crystal	symmetry	method	net magnetic moment μ [μB/atom]
Te5O4F22	I4/mmm, #139	r²SCAN+rVV10	0.00
Cs3GdBr2Cl4	C2/c	DFT-PBE	0.70
Pb2ZrO6	P-31m	HSE06+D3	0.00
Ba3GeO5	I4/mcm, #140	DFT (r2SCAN)	0.00
K2Cu2TiSe4	P222, #16	DFT (r2SCAN)	0.00
BeBP2	I-42d, #122	DFT (r2SCAN)	0.00
RbTiBr3	Cmcm, #63	r²SCAN+rVV10	0.00
Rb2WSe4	C2/m, #12	DFT-PBE	0.00
B2 LiAu	-	DFT-PBE	0.00
Ni2Zr3S6	R3	DFT (r2SCAN)	0.00
double perovskite NaLa2RuO6	-	DFT (r2SCAN)	0.00
Ba2ZrSnO6	Fm-3m	DFT-PBE	0.00